Simulation summary

Task: estimate the ωB97M-V/SMD//B3LYP-D4 result for the aqueous cleavage of the Si-O bond of Si(OH)3-OPO(OH)2 (a cluster model of phosphosilicate glass) by OH⁻ with N(CH3)4⁺ (associative mechanism, 3 additional explicit waters, preformed etchant complex at 1 mol/L) (remark: this method missed its lab check).
Answer: Gibbs free energy of the reactant complex relative to the separated reactants at 25 °C -103.3 kJ/mol, Gibbs free energy of the first transition state (Si-O bond formation and H transfer) relative to the separated reactants at 25 °C -52.4 kJ/mol, Gibbs free energy change for forming the intermediate adduct from the separated reactants at 25 °C -63.5 kJ/mol, ΔG‡(TS2) with respect to the separated reactants for Si–O bond scission at 25 °C -55.1 kJ/mol and product-complex free energy at 25 °C, referenced to the free reactants -98.2 kJ/mol

Q: What does HSE06 on r2SCAN geometries give for an O atom (bonded to 3 In and 1 Ga; 3.00 Å from the defect) at an O vacancy with one H 2.6 Å away (charge -1; as H on metal; the missing O was bonded to 3 In; the metals nearest to the vacant site are In at 1.6 Å, In at 2.2 Å, In at 2.5 Å, In at 2.8 Å and Ga at 3.0 Å) in amorphous In-Ga-O with In:Ga = 3:1 (remark: such values missed their lab check; a learned potential made the glass; it may ionize in a larger cell; metals trap two of the electrons, and in HSE06 such forms are almost never as stable as charge +1)?
A: The electric quadrupole coupling constant C_Q of the O-17 nucleus is 2.25 MHz.

Q: What does RPBE//r2SCAN+rVV10 give for GaN(0001), with NH2 on three in four of the top Ga atoms and NH3 on the rest, after replacing 5.7 NH2 per nm² by Br (1.05 nm² cell) (remark: a rebuilt layer, which a real surface needn't reach; the polar slab has an unscreened field)?
A: The vacuum level offset between the modified and unmodified surfaces (modified minus unmodified), referenced to the bulk-like region of the slab is 1.74 eV.

Q: What does DD-r2SCAN give for a substitutional carbon impurity at the oxygen site adjacent to a substitutional tungsten impurity at the indium site in bixbyite In<sub>2</sub>O<sub>3</sub> (lowest-energy structure taken separately for each charge) (remark: not checked against measurements)?
A: The relaxation volume of the defect with charge +3, electron chemical potential at the VBM is 4.0 Å^3, the defect relaxation volume in charge state +3 at E<sub>F</sub> = E<sub>CBM</sub> is 21.1 Å^3, the minimum dE_f/dε over defect orientations for biaxial tensile strain in the (001) plane, q = +3, E<sub>F</sub> at the VBM is -99 meV/%, the largest (most positive) strain derivative of the formation energy among defect orientations, (001) biaxial tension, charge state +3, Fermi level at the valence band maximum is 4 meV/%, the strain derivative of the defect formation energy for uniaxial stress along [110] (tensile strain positive), charge state +3, E<sub>F</sub> at the VBM, minimum over defect orientations is -55 meV/% and the maximum strain derivative of the defect formation energy over orientations, uniaxial tension along [110], charge state +3, Fermi level at the VBM is 28 meV/%.

Q: What does r2SCAN give for a substitutional carbon impurity at the oxygen site adjacent to hydrogen in an interstitial position in corundum (Al<sub>2</sub>O<sub>3</sub>) (N↑ − N↓ equivalent to 0 μB at q = +3 and 1 μB at q = +2, higher-lying local minimum at q = +2) (remark: it has rearranged away from the named sites; one charge is never the lowest (negative U); such energies were too low in their lab check)?
A: The vertical photoluminescence energy for electron capture at charge +3 is 1.23 eV and the vertical photoionization energy for hole emission from charge state +3 is 5.92 eV.

Task: estimate the r2SCAN+rVV10//rev-vdW-DF2 result for the reaction MoCp2Cl2(g) + 6 HCHO(g) → Mo(s) + 5 C2H2(g) + 6 CO(g) + 5 H2(g) + 2 HCl(g) (remark: this method missed its lab check, putting depositions too far uphill).
Answer: electronic energy change of the reaction, ΔE 15.15 eV, free energy change of the reaction at 200 °C, 1 bar of each gas 5.93 eV, free energy change of the reaction at 300 °C, 1 bar of each gas 4.33 eV and free energy change of the reaction at 400 °C, 1 bar of each gas 2.71 eV

Task: estimate the ωB97M-V/SMD//B3LYP-D4 result for the aqueous oxidation of the Ge-Ge bond of GeH3-GeH3 (a cluster model of germanium) by H2SO5 (3 further explicit waters, etchant at 1 mol/L, its parts already together, one-step oxidation) (remark: this method missed its lab check; B3LYP-D4 and ωB97M-V disagree, so the saddle may be misplaced; probably too high, as this functional overestimates saddles with a long O-O bond; ωB97M-V's barriers for Ge and SiGe are far above those from measured etch rates).
Answer: Δ‡G at 25 °C (greatest increase from the reactants or any preceding local minimum) 153.4 kJ/mol and common logarithm of the transition-state theory (TST) rate per bond per second with 1 molar pre-associated etchant at 25 °C -14.1

Q: What does r2SCAN+rVV10 give for a Cl atom (in BCl2; bonded to B) of reacted BCl3 (split into BCl2 (on Ga and O) and Cl (on Ga)) on bare β-Ga2O3(010) (coverage 0.73 per nm²) (remark: the surface is metastable, as it has a lower form; other products may be lower)?
A: The length of the Cl–B bond is 1.81 Å and the vertical distance above the highest heavy atom of the adsorbate-free surface is 2.3 Å.

Task: estimate the DD-r2SCAN result for a substitutional technetium impurity at the tin site in rutile SnO<sub>2</sub> (P4<sub>2</sub>/mnm) (lowest-energy structure taken separately for each charge) (remark: the supercell may bias an open shell's anisotropy; not checked against measurements).
Answer: dE_f/dε for biaxial strain in the (001) plane, tension positive, q = 0 42 meV/% and dE_f/dε (uniaxial stress ∥ [100], tensile ε > 0, q = 0) 8 meV/%

Task: estimate the PBEsol on r2SCAN geometries result for a substitutional palladium impurity at the cobalt site in CoSi<sub>2</sub> (Fm-3m) (chemical potentials bounded by the elemental phases or spontaneous vacancy formation, competing compounds not considered) (remark: not checked against measurements).
Answer: dissolution energy of Pd from bulk Pd (Co-rich) 0.70 eV and dissolution energy of Pd from bulk Pd (Si-rich) -1.04 eV

Task: estimate the r2SCAN+rVV10 result for a supported Re3 cluster on the bare (10-10) facet of ZnO in the wurtzite (B4) structure (most stable configuration found, no reaction with the surface) (remark: this method missed its lab check; rests on an intact structure that is metastable against reacting with the surface; the flat form may be barely stable, or a saddle).
Answer: cluster binding energy per atom vs. separated adatoms on the surface (positive = bound) 2.11 eV, detachment energy of one atom to an isolated adatom 2.83 eV, energy per metal atom referenced to the bulk phase of the metal 3.69 eV and binding energy per atom relative to free atoms (positive = bound) 4.27 eV

Task: estimate the r2SCAN result for ZrN (Fm-3m) (under a constant hydrostatic tension of 2 GPa, in shear on (110) along [1-10], other stresses relaxed, stress and strain counted from the hydrostatic state) (remark: not checked against measurements; approximate; only a few wavevectors were tested).
Answer: critical true stress σ<sub>c</sub> (phonon instability occurs first) 21.6 GPa and engineering shear strain at which the crystal first becomes unstable 12.0 %